Computed values

compound, symmetry, method, mixing enthalpy with respect to I4/mmm CaMg₂Zn₄ and I4/mmm CaIn₂Zn₄ [meV atom⁻¹]
CaMgInZn₄, "I-4m2, no. 119", PET-MAD-S 1.6 (machine-learned potential), -34.11